[r2SCAN+rVV10] trinickel phosphide (100) (I-4)/PtGeSe(010) (Pca2_1) junction (remark: this method failed a lab check: work of separation): interface separation energy = 1.83 J/m^2
[r2SCAN+rVV10] Y3TaO7(010) (C222_1)/tungsten trioxide (001) (P4/nmm) junction: interface separation energy = 1.08 J/m^2, shortest film–substrate distance = 1.99 Å, interface dipole (ID) = -0.62 eV
[r2SCAN+rVV10] Nb6C5(11-1) (C2/m)/indium phosphide (110) (F-43m) junction (remark: this method failed a lab check: work of separation): interface separation energy = 2.23 J/m^2
[r2SCAN+rVV10] barium oxide (001) (rock salt structure)/indium(101) interface (remark: this method failed its lab check): work of interfacial separation per unit area = 0.75 J/m^2, Wad (capped at 2γ_metal) = 0.75 J/m^2, θc = 63 °
[r2SCAN+rVV10] tellurium(10-10) (P3_121)/cadmium selenide (110) (F-43m) junction: interface separation energy = 0.43 J/m^2, shortest film–substrate distance = 3.18 Å, interface dipole (ID) = -0.65 eV
[r2SCAN+rVV10] gallium oxide (0001) (R-3c)/indium fluoride (0001) (R-3c) junction: interface separation energy = 1.28 J/m^2, shortest film–substrate distance = 1.93 Å, interface dipole (ID) = -0.25 eV
[r2SCAN+rVV10] Pm-3m HfIr3(111) on Pm-3m ScRh3(111): interface separation energy = 5.29 J/m^2, shortest film–substrate distance = 2.76 Å, V_CPD = 0.62 eV
[r2SCAN+rVV10] pentatungsten trisilicide (101) (W5Si3 structure)/bismuth(0001) interface: work of interfacial separation per unit area = 1.38 J/m^2, Wad (capped at 2γ_metal) = 0.62 J/m^2, θc = 0 °, vertical distance across the interface = 2.15 Å